Computed values

Q: What does HSE06 give for a near-interface arsenic vacancy in the Al2O3/Ga-terminated GaAs(001) stack (1.7 Å into the GaAs from interface 1, the upper cation-terminated (001) face of GaAs against Al2O3) (remark: one site in one model; shallow levels aren't counted; includes a wider rearrangement of the stack)?
A: The stable charge with the Fermi level at the VBM of GaAs is 1 e and the stable charge with the Fermi level at the CBM of GaAs is -1 e.